Computed values

As measured, unstrained ZnS (2H, P63mc) has a band gap of 3.91 eV (2 K, gap at Gamma). hybrid DFT (HSE06) predicts that wurtzite ZnS (shear strain of +2.25% between the [0001] and [11-20] directions) has a computed direct band gap of 3.281 eV.

hybrid DFT (HSE06) predicts that Cu3VS4 (P-43m) (remark: doubtful) has a computed direct band gap of 1.086 eV.

hybrid DFT (HSE06) gives NaYIn2Br6 (R3, no. 146) (shear strain of +5.4% between the [0001] and [11-20] directions) a computed direct band gap of 4.338 eV, a strain energy Es of 2.014 meV per atom and a shearing stress of 0.309 GPa.

hybrid DFT (HSE06) gives Ag2HgSnS3Se (Cm, no. 8) (uniaxially strained by +1% along [010]) a computed direct band gap of 0.861 eV, a strain energy Es of 0.347 meV per atom and a tension-positive uniaxial stress of 0.482 GPa.

DD-r²SCANH+SOC gives K2O (Pnma) a computed direct band gap of 5.360 eV.

In experiments on unstrained MgSiO3 (enstatite, Pbca), the band gap is 8.8 eV (300 K, normal-incidence specular reflectance). r²SCAN+D4 predicts that akimotoite (MgSiO3) (R-3, no. 148) (uniaxially strained by +3% along [0001]) has a computed direct band gap of 6.955 eV.

r²SCAN+D3(BJ) gives Au2Ga2Se3Te (C2, no. 5) a computed direct band gap of 0.513 eV.

hybrid DFT (HSE06) predicts that KCu3SSe (P3m1) has a computed direct band gap of 2.713 eV, a harmonic mean of the directional hole effective masses of 0.699 m0, a Voigt–Reuss–Hill shear modulus of 8.41 GPa, an E_Hill of 21.22 GPa, a C11 of 31.30 GPa and a C12 of 11.64 GPa.